Computed values

The nearest metal to an H on metal at an O vacancy holding one H (charge -1; with two electrons trapped on metals) in amorphous In-Ga-Zn-O (In:Ga:Zn = 3:1:2) was studied in HSE06 on r2SCAN geometries (remark: such values missed their lab check, which had only other elements; a learned potential made the glass; most sites may ionize in a larger cell; some sites aren't minima in HSE06; some sites include a lasting rearrangement of the glass; most sites are probably less stable than at charge +1), where its ¹¹⁵In NMR quadrupolar coupling magnitude abs(C_Q), averaged over 7 In sites equals 247 MHz, its magnitude of the ¹¹⁵In NQCC C_Q, lowest of 7 In-occupied sites equals 141 MHz, its maximum magnitude of the ¹¹⁵In quadrupolar coupling constant C_Q over 7 In sites equals 373 MHz, its site-to-site variation in the absolute ¹¹⁵In quadrupole coupling constant C_Q (1σ, 7 indium sites) equals 82 MHz, its average of abs(C_Q) for indium-115 over the 4 sites where it is bound to 4 O and 1 H equals 241 MHz and its average of abs(C_Q) for indium-115 over the 3 sites where it is bound to 5 O and 1 H equals 254 MHz.
Within LAK on r2SCAN geometries, the nearest metal to an H on metal at an O vacancy holding two H (charge 0) in amorphous In-Ga-Zn-O (In:Ga:Zn = 2:1:1) (remark: such values missed their lab check, which had only other elements; a learned potential made the glass; some sites include a lasting rearrangement of the glass) is found to have a ¹¹⁵In NMR quadrupolar coupling magnitude abs(C_Q), averaged over 8 In sites of 252 MHz, a magnitude of the ¹¹⁵In NQCC C_Q, lowest of 8 In-occupied sites of 114 MHz, a maximum magnitude of the ¹¹⁵In quadrupolar coupling constant C_Q over 8 In sites of 374 MHz, a site-to-site variation in the absolute ¹¹⁵In quadrupole coupling constant C_Q (1σ, 8 indium sites) of 85 MHz, an average of abs(C_Q) for indium-115 over the 5 sites where it is bound to 4 O and 1 H of 277 MHz and an average of abs(C_Q) for indium-115 over the 3 sites where it is bound to 5 O and 1 H of 212 MHz.